DFT results

According to DFT (PBEsol), a two-dimensional crystal of HfVS4 has a density of states within about 0.2 eV of the Fermi level of 0.468 states/eV per atom, a spin polarisation near the Fermi level of 80.15 % and a largest spin moment on one atom of 0.962 μB. According to DFT (PBE), LiCuInS3 (Imm2) (under 1.5 GPa) has a density of states within about 0.2 eV of the Fermi level of 0.404 states/eV per atom. According to DFT (r2SCAN), PtPd2NiSi4 (Pm) (remark: doubtful: the k-mesh, or the interpolation on it, may be too coarse) has a density of states within about 0.2 eV of the Fermi level of 0.257 states/eV per atom. At the DFT (PBEsol) level, Pt3Ge (C2/m) (under 3 GPa) (remark: doubtful) shows a density of states within about 0.2 eV of the Fermi level of 0.230 states/eV per atom.